Computed values

Crystal; Symmetry; Case; Functional; Remark; Binding energy of the solute–vacancy pair (positive values mean binding) [eV]
AlOs; Pm3̄m; vacancy-mediated Au diffusion, substituting for Os, as a complex with a vacant Os site; PBEsol on r2SCAN geometries; not checked against measurements; 0.25
ZrC; Fm3̄m; vacancy-mediated Bi diffusion, substituting for Zr, as a complex with a vacant Zr site; r2SCAN; not checked against measurements; 3.17